Simulation summary

crystal, space group, case, theory, remark, result
interstitial O2 molecule in 3:1:2 amorphous In-Ga-Zn oxide (ratio In:Ga:Zn), -, "at a site beside a void where it rests at charge 0 as a triplet O2 molecule, with O bonded to In at 2.64 Å, and O bonded to In at 2.53 Å, In at 2.59 Å", HSE06 (relaxed in HSE06), "a learned potential made the glass; not checked against measurements, and a related check on crystals missed; one site in one model", U_eff 0.13 eV
reaction of HCl with InCl2(H2O)–SbH2 (model compound for InSb) that cleaves the In–Sb linkage in aqueous solution, -, "microsolvated by 3 additional H2O, c(preassociated etchant) = 1 mol/L, entering ligand first adds to the metal center", ωB97M-V/SMD//B3LYP-D4, "this method missed its lab check; the metal has fewer neighbors than in many solids, so may react far more easily than its film; the metal may hold too few waters; ωB97M-V's barriers on metals are below measured ones", Gibbs free energy of activation ΔG‡ at 25 °C for the greatest climb from the reactants or any previously reached minimum 79.6 kJ mol⁻¹; base-10 logarithm of the per-bond Eyring rate in s⁻¹ at 25 °C and a pre-associated etchant concentration of 1 mol L⁻¹ -1.1
single O atom adsorbed on Ir(111), -, -, r²SCAN+rVV10, -, "shortest distance to an Ir atom at the most stable adsorption site 2.04 Å; Δz from the clean surface's topmost atom, at the most stable binding site 1.33 Å; Bader charge in the ground-state adsorption site -0.81 e; absolute Hirshfeld spin moment of the adatom at its most stable site 0.00 μB; energy in the hcp hollow less that in the fcc hollow 0.176 eV"
unfunctionalized TiN(100), -, "ordered monolayer of the phosphonic acid C11H25O3P (R-PO(OH)2 → RPO3H* + ½ H2, R = undecyl), molecular coverage 3.74 nm⁻², 1 per periodic cell", rev-vdW-DF2, this kind of calculation missed its lab check, "coating thickness t (highest atom of the surface before coating to highest atom of the monolayer, H ignored) 12.5 Å"
gaseous BH2(NH2), -, name: aminoborane, binary-encounter-Bethe (BEB) theory on Hartree-Fock orbitals with an ωB97M-V threshold, not checked against measurements, total electron-impact ionization cross section Q_ion(100 eV) 4.93 Å²; total electron-impact ionization cross section Q_ion(200 eV) 3.91 Å²; total electron-impact ionization cross section Q_ion(500 eV) 2.29 Å²; total electron-impact ionization cross section Q_ion(1000 eV) 1.39 Å²
MoONCl3 adsorbed on Mo/N-terminated β-Mo2N(001), -, -, rev-vdW-DF2, "some starts fell apart, so it may be short-lived", adsorbate Mo–O bond length 1.86 Å
"freestanding HfO2 membrane with (112) faces and 16 cation layers, derived from the tetragonal P42/nmc polymorph", -, "indexed with a = 3.6 Å, b = 3.6 Å, c = 5.2 Å, no adsorbates, symmetry imposed", r²SCAN+rVV10, the same calculation in HSE06 missed its lab check; keeps its phase only while its symmetry is held; the k-mesh can miss a band edge, mean bulk-based ionization potential (IP) of the top and bottom surfaces 6.14 eV
amorphous In-Ga-Zn oxide (In:Ga:Zn = 3:1:1), -, "O atom (bonded to 1 Ga and 2 Zn; 2.71 Å from the defect) at an O vacancy holding two H (charge 0; as two H on metals; the missing O was bonded to 1 In and 3 Zn; nearest metals Zn at 1.9 Å, Zn at 2.1 Å, In at 2.1 Å, Zn at 2.8 Å and Zn at 3.3 Å)", HSE06 on r²SCAN geometries, "such values missed their lab check; a learned potential made the glass; the sign means little, as η is near 1", oxygen-17 quadrupolar coupling C_Q -4.44 MHz
gaseous PH2I, -, name: iodophosphine, ωB97M-V without VV10//ωB97X-D3(BJ), -, μ 1.26 D
amorphous 4:1:1 indium-gallium-zinc oxide, -, "quenched, defect-free, sample ID 4", r²SCAN ΔSCF, such values missed their lab check; a learned potential made the glass, avg. O 1s − In 3d BE separation shift (sample minus In2O3 crystal) 0.00 eV; offset of the mean oxygen 1s minus gallium 2p binding-energy difference from the crystalline beta-Ga2O3 value -0.51 eV; avg. O 1s − Zn 2p BE separation shift (sample minus ZnO crystal) -0.53 eV
O vacancy with added Cl near the amorphous SiO2/amorphous InGaZnO4 interface (model 2), -, 2.3 angstroms inside the InGaZnO4 (amorphous) from interface 1, DFT-r2SCAN, one site in one model; shallow levels aren't counted, stable charge state across the a-InGaZnO4 band gap 1 e
AlSb, F-43m, Ni(i) defect, DFT-HSE06, a lower state may be missing; this method missed its lab check on levels, no-phonon line energy for electron trapping by the defect in charge state +1 1.26 eV; lattice relaxation energy for electron capture by the +1 charge state 0.20 eV; mean phonon energy of the q → q − 1 electron-capture transition with q = +1 33 meV; lower bound on the HR factor for electron capture at charge +1 6.0; classical ΔEb for nonradiative electron capture at charge +1 1.39 eV; photoluminescence peak energy for radiative recombination of a conduction-band electron with the defect in charge state +1 1.06 eV
gaseous BMeF, -, name: fluoro(methyl)boron, ωB97M-V without VV10//ωB97X-D3(BJ), -, μ 1.45 D
a-In-Zn-O (cation ratio In:Zn = 1:3), -, "Zn atom (bonded to 4 O; 3.34 Å from the defect) at an O vacancy (charge +2; the missing O was bonded to 1 In and 3 Zn; nearest metals Zn at 2.0 Å, Zn at 2.3 Å, In at 2.6 Å, Zn at 2.7 Å and Zn at 3.3 Å)", HSE06 on r²SCAN geometries, "such values missed their lab check; a learned potential made the glass; the sign means little, as η is near 1", electric quadrupole interaction constant C_Q(⁶⁷Zn) -25.8 MHz
wurtzite AlN, -, "N(Al) defect, charge -3, spin 1/2, about C1 symmetry, nucleus: Al with 4 N at 1.79 to 1.89 Å, 1.79 Å from the atom with the most spin", DD-PBE0 on HSE06 geometries, the isotropic part lacks core polarization, ²⁷Al isotropic hyperfine coupling constant 51.8 MHz; ²⁷Al anisotropic hyperfine constant b (A∥ = a + 2b) 7.15 MHz
amorphous 1:2:1 indium-gallium-zinc oxide, -, "Ga atom (bonded to 4 O; 3.70 Å from the defect) at interstitial H (charge -1; as a hydroxyl; nearest metals Ga at 2.4 Å, Zn at 2.5 Å, Zn at 2.5 Å, In at 2.6 Å and Ga at 2.8 Å)", DFT-r2SCAN, "such values missed their lab check; a learned potential made the glass; metals trap two of the electrons, and in HSE06 such forms are almost never as stable as charge +1", C_Q(⁷¹Ga) -16.1 MHz; asymmetry parameter of the nuclear quadrupole interaction 0.64
non-crystalline Ta2O5 with 4.7 surface OH groups per square nanometer, -, "reaction HfI4 → HfI3* + I*, in-plane cell area 1.27 nm²", ωB97M-V//r²SCAN+rVV10, r2SCAN+rVV10 missed its lab check on barriers; a lower path may exist; includes a surface proton's move; one patch of a glass that a learned potential made; the saddle covers only part of the step; the slab has a lower form, ΔE‡ (from the adsorbed state) 0.77 eV
SrAg4Sb2, R-3m, r2SCAN structure, r²SCAN with spin–orbit coupling + Boltzmann transport with a constant mean free path, the same calculation in r2SCAN missed its lab check; the mean Hall coefficient's sign depends on the scattering that is assumed, apparent carrier concentration from the magnitude of the mean Hall coefficient at 295 K 0.403 ×10²² cm⁻³; Hall mobility μH at 295 K per nanometer of mean free path 2.29 cm²/Vs
I adatom on Al-terminated Al3Ti(110), -, -, optB88-vdW//rev-vdW-DF2, the same calculation in rev-vdW-DF2 missed its lab check on binding energies, "ΔG_ads (harmonic approximation, 200 °C, 10 Pa) -1.74 eV; ΔG_ads (harmonic approximation, 300 °C, 10 Pa) -1.54 eV; ΔG_ads (harmonic approximation, 400 °C, 10 Pa) -1.34 eV"
"loss of one O atom from adsorbed MoO2Cl2 to the Mo(110) surface, leaving MoOCl2* and O*, at a silicon precoverage of 10.7 atoms per nm²", -, slab cell with a surface area of 1.12 nm², harmonic transition-state theory on optB88-vdW//rev-vdW-DF2, "the same calculation in rev-vdW-DF2 missed its lab check on clean surfaces' barriers; the barrier may be too high, as the path starts above the reactants' lowest state; the saddle has no imaginary mode on a rigid slab; the surface itself rearranges; may be too fast, as any rise to the separated fragments isn't counted", log10 of the reaction probability per gas-surface collision at 300 °C 0.0
homogeneous gas reaction in which RhCl(CO)2 oxidatively adds SiH4 to afford RhH(SiH3)Cl(CO)2, -, -, ωB97X-D3(BJ), -, Si···H separation in the product after cleavage of this bond 1.99 Å; BO_Mayer(Si–H) of the broken bond in the product 0.22; Rh-Si distance in the product (new bond) 2.32 Å; MBO of the newly formed Rh–Si bond in the product 0.93; Rh-H distance in the product (new bond) 1.57 Å; MBO of the newly formed Rh–H bond in the product 0.73
atomic I adsorbed on Ni-terminated δ-Ni2Si(100) (axes b < a < c), -, -, r²SCAN+rVV10//rev-vdW-DF2, the same calculation in rev-vdW-DF2 missed its lab check on binding energies, "ΔG_ads (harmonic approximation, 200 °C, 10 Pa) -2.23 eV; ΔG_ads (harmonic approximation, 300 °C, 10 Pa) -2.02 eV; ΔG_ads (harmonic approximation, 400 °C, 10 Pa) -1.82 eV"
short-circuited metal-ferroelectric-metal capacitor of P4mm PbTiO3(001) with SrO-terminated SrNbO3(001) as the metal, -, "17 cation planes thick, ending in TiO2, cubic perovskite SrNbO3 strained to fit the film, abrupt single-domain model, at the interface that the polarization points away from", r²SCAN+rVV10, not checked against measurements, interfacial separation (outermost film cations to first electrode plane) 2.20 Å; buckling of the interfacial electrode plane 0.52 Å; Q_Bader/A of the electrode's nearer half 3.99 e/nm²; Bader atomic charge averaged over the film's outermost O atoms -1.30 e; maximum height of the film's O atoms above its outermost cation plane 0.36 Å
O-deficient orthorhombic Pca2_1 HfO2 with uncompensated vacancies on 1.56% of the O sites, -, "(001) thin film biaxially strained by -2%, Hf32O63 simulation cell, single-domain state, x_1 along the long axis, x_3 along P measured from fluorite", DFT-PBEsol, not checked against measurements, elastic stiffness C44 94 GPa; elastic stiffness C55 104 GPa; elastic stiffness C66 151 GPa
bare (010)-oriented β-Ga2O3 surface, -, surface Ga atom (bonded to 4 O; 1.5 Å below the surface's top heavy atom; one of 4 alike), r²SCAN+rVV10, "the surface is metastable, as it has a lower form", distance from Ga to its nearest bonded O neighbour 1.81 Å; longest Ga-O bond distance 1.88 Å
single gas-phase pair of neutral As and Cs atoms, -, "lowest-lying state found, unrestricted orbitals", scalar-relativistic LDA, unlike r2SCAN's, net number of unpaired spins at a separation of 0.3 Å 0.00; net number of unpaired spins at a separation of 0.45 Å 2
HF on Si-terminated NiSi2(111), -, -, r²SCAN+rVV10//rev-vdW-DF2, the same calculation in rev-vdW-DF2 missed its lab check on binding energies, "ΔG_ads (harmonic approximation, 200 °C, 10 Pa) 0.71 eV; ΔG_ads (harmonic approximation, 300 °C, 10 Pa) 0.89 eV; ΔG_ads (harmonic approximation, 400 °C, 10 Pa) 1.07 eV"
Ni3Si, Pm-3m, C substituting for Si in an off-center position, r²SCAN + defect scattering theory, not checked against measurements; may not be converged with the cell's size, specific residual resistivity (dilute limit) 18.8 μΩ cm per at.%
a-Ga-Zn-O (cation ratio Ga:Zn = 1:1), -, "O atom (bonded to 2 Ga and 1 Zn; 3.24 Å from the defect) at an O vacancy (charge +2; the missing O was bonded to 2 Ga and 1 Zn; nearest metals Zn at 2.7 Å, Ga at 2.7 Å, Ga at 3.1 Å, Zn at 3.7 Å and Ga at 3.8 Å)", DFT-r2SCAN, "not checked against measurements; a learned potential made the glass; without the cell's charged background, about 0.2 eV higher per unit of positive charge; with the core hole its sign may differ", initial-state ΔBE(O 1s) vs. the O mean in the defect-free film 0.40 eV; initial-state O 1s core-level binding energy shift relative to the same atom in the defect-free structure 0.06 eV
antipolar Pbca phase of HfO2 with Lu substituted on 12.5% of the cation sites and 3.12% of the O sites vacant for charge compensation, -, "fully relaxed Hf28Lu4O62 supercell, one special quasi-random structure", HSE06 on r²SCAN+rVV10 geometries, not checked against measurements, calculated energy band gap (counting any defect levels) 5.45 eV
the aqueous cleavage of the Si-O bond of Si(OSiH3)2(CH3)-OSiH3 (a cluster model of a low-k organosilicate) by HCl, -, "3 further explicit waters, etchant at 1 mol/L, its parts already together, direct path with no adduct", LC-ωPBE-D3(BJ)/SMD//B3LYP-D4, this method missed its lab check, Gibbs free energy of activation ΔG‡ at 25 °C for the greatest climb from the reactants or any previously reached minimum 90.2 kJ mol⁻¹; base-10 logarithm of the per-bond Eyring rate in s⁻¹ at 25 °C and a pre-associated etchant concentration of 1 mol L⁻¹ -3.0
oxygen vacancy with incorporated nitrogen near the interface between amorphous Al2O3 and the amorphous InGa3Zn2O8 beneath it, -, 4.9 angstroms inside the InGa3Zn2O8 (amorphous) from interface 1, DFT-HSE06, one site in one model; a lower structure may be missing; includes a wider rearrangement of the stack; not checked against measurements, "energy gain on capture of a free N atom (positive if bound) without change of the charge state +2 2.53 eV; N binding energy with EF at the valence band edge of a-InGa3Zn2O8 (free-atom reference, positive = bound) 3.88 eV; N binding energy with EF at midgap of a-InGa3Zn2O8 (free-atom reference, positive = bound) 2.53 eV"